Calculations on Ca$_4$BiAs (calcium bismuth arsenide) (space group I4mm) with LDA yield a theoretical HOMO-LUMO gap of 0.000 eV. In the lab, SnO2 (P42/mnm) shows a band gap of 3.6 eV (n-type). Calculations on N substituting for O in rutile SnO2 (space group P42/mnm) (under -0.8% of biaxial strain in the (001) plane, 1 in 16) with HSE06@PBE yield a theoretical largest spacing between adjacent energy levels near the Fermi level of 2.810 eV, a theoretical HOMO-LUMO gap of 2.810 eV, a total magnetization of the cell of 1 μ_B and a largest single-site spin moment (m$_{max}$) of 0.305 μ_B. When NTi (Fm-3m) is measured, the work function is 4.7 eV. With GGA-PBE, we obtain for a (110) slab of rock-salt NTi (4.5 Å film) a work function Φ of 3.22 eV. Calculations on a (100) slab of Sc$_3$CoC$_4$ (scandium cobalt carbide) (space group Immm) (5.1 Å film) with LDA yield a DOS within ~0.2 eV of E$_F$ of 0.931 states/eV per atom. Calculations on a (110) slab of LaOS (space group Cmce) (5.4 Å film) with revTPSS (remark: doubtful: it includes the strain energy of another functional's geometry) yield a specific surface energy of 0.92 J m⁻². With GGA-PBE, we obtain for a (0001) slab of Li$_3$Bi intermetallic (space group P6$_3$/mmc) (4.3 Å film) a CBM depth below vacuum of 2.06 eV. With r²SCAN, we obtain for the (11-20) surface of ilmenite-type ZnGeO3 (space group R-3) (5.0 Å film) a CBM depth below vacuum of 4.66 eV. With GGA-PBE, we obtain for the Pt$_{Co}$ defect (6-fold site) in Zr$_4$Co$_7$Si$_6$ (zirconium cobalt silicide) (space group Im$\bar{3}$m) (1 in 14) (remark: doubtful: it includes the strain energy of another functional's geometry) a substitution energy of -0.94 eV.